| Crystal | System | Theory | Remark | Mass-weighted displacement ΔQ between charge states +1 and 0 [amu^½ Å] | ΔR_max between charge states +1 and 0 [Å] |
|---|---|---|---|---|---|
| monoclinic hafnium(IV) oxide | N(O), O sublattice position coordinated by 3 Hf atoms, mean separation 2.08 Å, total spin magnetization 0 μB (charge state +1), 1 μB (charge state 0) | DD-r²SCAN | one charge is never the lowest (negative U) | 6.08 | 0.84 |